First-principles data

PET-OMAD-S (machine-learned potential) gives MgGa2SiN4(100) surface (No. 121) (4.5 Å film) a surface energy of 3.1 J/m2.
r2SCAN meta-GGA predicts that NiPd3Au2Zn2 (No. 69) has a density of 12.77 g/cm³, a mean distance to the nearest neighbour of 2.694 Å, a lattice constant a of 7.586 Å, a lattice constant b of 7.652 Å, a lattice constant c of 8.088 Å and a mean distance from Ni to its 12 nearest neighbours of 2.750 Å.
HSE06 hybrid DFT predicts that BaSI(010) surface (No. 12) (12.7 Å film) has a surface energy of 0.2 J/m2.
MACE-MPA-0 (machine-learned potential) gives the (10-10) surface of LuCuIn (P-62m) (12.6 Å film) a surface energy of 1.1 J/m2.
r²SCAN+rVV10 predicts that a neutral nickel antisite on the iron site in CrFeNi6 (No. 123) (32-atom cell, from the pure elements) has a formation energy of 0.8 eV.
GGA-PBEsol gives hexagonal MgB2(10-11) surface (6.3 Å film) a density of states within about 0.2 eV of the Fermi level of 0.389 states/eV per atom.
optB88-vdW predicts that Ag substituting for Ir in Ca2La2Ir (P2/m) (1 in 6) (remark: doubtful: it includes the strain energy of another functional's geometry) has a substitution energy of 1.7 eV.
GGA-PBEsol gives Au3Sn2Sb (No. 15) an elastic Debye temperature of 149.3 K.
r2SCAN meta-GGA gives a neutral vacant oxygen site (3-fold site) in Sc6ReO12 (No. 148) (38-atom cell) (remark: doubtful: the cell isn't fully relaxed) a calculated widest gap near the Fermi level of 1.878 eV and a calculated gap between filled and empty levels of 0.567 eV.
r²SCAN+SOC gives the (010) surface of Ta3W2Mo3 (Immm) (6.7 Å film) a density of states within about 0.2 eV of the Fermi level of 0.842 states/eV per atom.
HSE06 hybrid DFT predicts that SrSiAs2(110) surface (No. 122) (12.6 Å film) has an ionization potential of 4.4 eV.
r2SCAN meta-GGA predicts that a neutral Zn vacancy (next to 4 Te) in Hg3Zn2SeTe4 (Imm2) (30-atom cell) has a mean outward shift of the defect site's first shell of neighbours of -0.164 Å and a largest shift of a host atom of 0.198 Å.
optB86b-vdW predicts that an antimony-on-germanium substitution (next to 2 Ni and 1 Pt) in Zr2PtNiGe4 (No. 6) (1 in 16) has a density of states within about 0.4 eV of the Fermi level of 0.518 states/eV per atom.
WC gives a chromium-on-zinc substitution in ilmenite-type ZnGeO3 (No. 148) (1 in 8) a largest spin moment on one atom of 3.471 μB.
rVV10 predicts that a sheet of Sn2WMo2S10 (Cm) (1 layer) has a cleavage energy of 0.4 J/m2.
HSE06 hybrid DFT predicts that a boron-on-gallium substitution in Sc2GaAlN4 (No. 6) (1 in 4) has a lattice constant a of 4.449 Å, a lattice constant b of 3.239 Å, a lattice constant c of 6.692 Å, a mean distance from the doped site to its 4 nearest neighbours of 1.669 Å and a change in volume per atom of -3.873 %.